Calculated properties

When the reaction Mo(PhEt)2 → MoC8H10* + C8H10* (Mo(PhEt)2 = bis(ethylbenzene)molybdenum) on clean (111) surface of copper (in-plane cell area 1.48 nm², pressure of the gas 10 Pa) is calculated with transition-state theory on r2SCAN+rVV10 (remark: this method missed its lab check on sticking probabilities; a structure isn't fully relaxed; crowded by its periodic images; the adsorbed molecule is an ion; the path was followed in a higher electronic state; the saddle may be that of another motion; with estimated vibrations), the log10 of the forward rate per site in s⁻¹ at 250 °C, ignoring the reverse reaction is -0.6.

We ran transition-state theory on optB88-vdW//r2SCAN+rVV10 on the reaction N-H* + Rh(acac)3 → N-Rh(acac)2* + Hacac (Rh(acac)3 = tris(acetylacetonato)rhodium) on amorphous Si3N4, surface groups: 4.3 NH2/nm² + 4.3 NH/nm² (in-plane cell area 2.33 nm², pressure of the gas 10 Pa) (remark: not checked against measurements; its edge-sharing tetrahedra may be unusually reactive; one patch of a glass that a learned potential made; the slab has a lower form) and found that its Arrhenius activation energy of the gaseous product's desorption step, 250 °C is 1.17 eV and its log10 of the rate coefficient for desorption of the gaseous product in s⁻¹ at 250 °C is 8.1.

We ran r2SCAN+rVV10 on the reaction [C3H5O]* + HfCl4 → Cl* + [C3H5O]HfCl3* at a full inhibitor layer of acetone (bound by acetone → C3H5O* + ½ H2; 4.4 per nm²) on clean (0001) surface of ruthenium (1.57 nm² supercell) (remark: not checked against measurements) and found that its reaction energy from the separated reactants to the adsorbed products is -0.93 eV.

We ran transition-state theory on optB88-vdW//r2SCAN+rVV10 on the reaction Ru(tmm)(CO)3 → Ru(tmm)(CO)2* + CO (Ru(tmm)(CO)3 = tricarbonyl(trimethylenemethane)ruthenium) at a full inhibitor layer of butylphosphonic acid (bound by BuPO3H2 → PC4H10O3* + H*; 2.8 per nm²) on w-CoO(0001) with a bridging OH density of 5.7 × 10¹⁴ cm⁻² (Co native oxide model) (in-plane cell area 1.40 nm², pressure of the gas 10 Pa) (remark: not checked against measurements; a product has no bond to the surface, and might desorb; this method nearly closes the oxide's gap; with estimated vibrations) and found that its log10 of the net rate per site in s⁻¹ at 150 °C, for this reaction in the absence of competing ones is -17.7, its log10 of the net rate per site in s⁻¹ at 250 °C, for this reaction in the absence of competing ones is -14.4 and its log10 of the net rate per site in s⁻¹ at 350 °C, for this reaction in the absence of competing ones is -12.2.